DFT results

A15 Mo3Sn (Pm-3n), Ge substituting for Mo, 1 in 24
functional: LDA
remark: doubtful: it includes the strain energy of another functional's geometry
substitution energy E_sub: 1.3 eV

sodium cobalt oxide (Na₄CoO₄) (P1̄, triclinic), N replacing O (site 4 of 4), 1 out of 16
functional: PBEsol
remark: not the ground state; doubtful: two programs disagree under PBEsol
substitution energy E_sub: 3.9 eV

PbCd₃Se₂Te₂ (Cm, monoclinic), Sb replacing Te (next to 4 Cd), 1 out of 8
functional: PET-OMat-S (machine-learned potential)
substitution energy E_sub: 1.2 eV

Pb₄SnS₃Se₂ (Cm, monoclinic), Cl replacing Se (next to 6 Pb), 1 out of 6
functional: PET-MAD-S 1.6 (machine-learned potential)
substitution energy E_sub: -0.5 eV

pyrite-type PdN2 (Pa-3), S substituting for N, 1 in 32
functional: r2SCAN+D3(BJ)-ATM
remark: doubtful: it includes the strain energy of another functional's geometry
substitution energy E_sub: -0.3 eV

intermetallic Pt₂CuAl (P4/mmm, tetragonal), Ga replacing Cu, 1 out of 8
functional: r2SCAN+D3(BJ)-ATM
substitution energy E_sub: -0.5 eV

niobium tungsten rhenium selenide (Nb₂WReSe₈) (Pmm2, orthorhombic), In replacing Re, 1 out of 4
functional: rVV10
substitution energy E_sub: 0.1 eV

barium platinum silicide (Ba₂PtSi) (Amm2, orthorhombic), Zn replacing Si, 1 out of 8
functional: PET-OMat-S (machine-learned potential)
substitution energy E_sub: 0.8 eV